Simulation summary

crystal; case; theory; remark; minimum H-bond length, surface O-H···O (H···acceptor distance) [Å]; maximum change in Hf–O bond length upon adsorption [Å]; maximum change in Hf–C bond length upon adsorption [Å]; maximum change in C–O bond length upon adsorption [Å]
Hf(MeCp)2Me(OMe) adsorbed on amorphous SiO2 with 2.1 OSiMe3 and 2.1 OH per nm²; coverage 0.69 per nm², intact; r2SCAN+rVV10; "one small patch, and a learned potential made the glass; the surface is metastable, as it has a lower form"; 1.62; 0.074; -0.056; 0.026